First-principles data

Crystal; System; Functional; Remark; Result
amorphous Si3N4 surface with 4.3 NH2 nm⁻² and 4.3 NH nm⁻²; pentakis(dimethylamido)tantalum adsorbed, A = 1.16 nm², P = 10 Pa; transition-state theory on optB88-vdW//r2SCAN+rVV10; "not checked against measurements; one patch of a glass that a learned potential made; the slab has a lower form"; log10 of the equilibrium fractional coverage by the intact molecule at 250 °C, ignoring reactions -3.7
amorphous Al2O3 with 7.2 OH per nm², carrying the product of Mo(cht)(CO)3 → Mo(cht)(CO)2* + CO; H2 adsorbed, A = 1.11 nm², P = 10 Pa; transition-state theory on rev-vdW-DF2//r2SCAN+rVV10; "not checked against measurements; one patch of a glass that a learned potential made; the slab has a lower form"; log10 of the equilibrium fractional coverage by the intact molecule at 250 °C, ignoring reactions -7.8
α-cristobalite SiO2(101) with 4.9 single silanols per nm²; (dimethylamino)trimethylsilane adsorbed, 1.63 nm² cell, gas at 10 Pa; transition-state theory on HSE06-D3(BJ)//r2SCAN+rVV10; not checked against measurements; log10 of the equilibrium fractional coverage by the intact molecule at 250 °C, ignoring reactions -4.5
clean W(110) surface; "HfCl4 adsorbed on a full inhibitor layer of CF3COOH (bound by CF3COOH → C2OF3* + O* + ½ H2; 3.4 per nm²), A = 1.48 nm², P = 10 Pa"; transition-state theory on rev-vdW-DF2//r2SCAN+rVV10; "not checked against measurements; with estimated vibrations"; log10 of the equilibrium fractional coverage by the intact molecule at 250 °C, ignoring reactions -5.9
clean Mo(110) surface; "tetrakis(dimethylamido)molybdenum adsorbed on a full inhibitor layer of (dimethylamino)trimethylsilane (bound by SiMe3(NMe2) → SiC5H14N* + ½ H2; 2.0 per nm²), less one molecule per cell,, A = 1.54 nm², P = 10 Pa"; transition-state theory on optB88-vdW//r2SCAN+rVV10; "not checked against measurements; with estimated vibrations"; log10 of the equilibrium fractional coverage by the intact molecule at 250 °C, ignoring reactions 0.0
clean Ru(0001) surface; "MoCl5 adsorbed on a full inhibitor layer of trimethoxy(propyl)silane (bound by Si(nPr)(OMe)3 → SiC6H15O3* + ½ H2; 1.9 per nm²), A = 1.57 nm², P = 10 Pa"; transition-state theory on r2SCAN+rVV10; "not checked against measurements; the inhibitors move aside, over an unknown barrier; with estimated vibrations"; log10 of the equilibrium fractional coverage by the intact molecule at 400 °C, ignoring reactions 0.0
clean TiN(100); "MoO2Cl2 adsorbed on a full inhibitor layer of benzotriazole (bound by benzotriazole → C6H4N3* + ½ H2; 5.0 per nm²), less one molecule per cell,, A = 1.78 nm², P = 10 Pa"; transition-state theory on optB88-vdW//r2SCAN+rVV10; "not checked against measurements; it binds more strongly between the inhibitors; its electronic state is in doubt; with estimated vibrations"; log10 of the equilibrium fractional coverage by the intact molecule at 400 °C, ignoring reactions -9.5
amorphous HfO2 with 6.7 OH per 100 Å² of surface; SiH4 adsorbed, A = 1.19 nm², P = 10 Pa; transition-state theory on optB88-vdW//r2SCAN+rVV10; "not checked against measurements; one patch of a glass that a learned potential made"; log10 of the equilibrium fractional coverage by the intact molecule at 250 °C, ignoring reactions -6.6
bare C54-TiSi2(001); MoF6 adsorbed, 1.57 nm² cell, gas at 10 Pa; transition-state theory on optB88-vdW//r2SCAN+rVV10; "not checked against measurements; a lower, reacted state exists; includes a rearrangement of the surface; the adsorbed molecule has a nearly broken bond; the slab has a lower form"; log10 of the equilibrium fractional coverage by the intact molecule at 250 °C, ignoring reactions 0.0